DFT results

Task: estimate the r2SCAN result for rhombohedral Ge3Si2 (R-3m).
Answer: density 4.212 g/cc, ⟨d_NN⟩ 2.391 Å, a-axis lattice constant 3.941 Å, cell parameter along the c axis 48.20 Å and average distance from the Ge site to its 4 nearest neighbors 2.421 Å

Task: estimate the HSE06 result for CsKAu2F8 (Imm2).
Answer: lowest zone-center optical phonon frequency (negative if imaginary) -44.01 cm-1

Task: estimate the rMS-RPBEl result for trigonal VCrC (P3m1).
Answer: average volume per atom 10.2 Å³ per atom

Q: What does LDA (VWN) give for trigonal CV2 (P-3m1)?
A: The DOS within ~0.4 eV of E_F is 0.651 states/eV per atom.

Task: estimate the HSE06 result for Au2CuSn (P4/mmm) (remark: without LO-TO splitting).
Answer: ω_max(Γ) 140 cm-1

Task: estimate the r2SCAN+D3(BJ) result for rhombohedral HfTeHBr (R3m).
Answer: lowest zone-center optical phonon frequency (negative if imaginary) 107.9 cm-1

Q: What does Stillinger-Weber (force field) give for CdZnTe2 (Cm)?
A: The highest zone-center phonon frequency of the computed cell is 267.2 cm-1.

Q: What does SCAN give for Rb2AsOF5 (I4mm) (+1% biaxial strain in the (110) plane)?
A: The calculated band gap is 4.07 eV.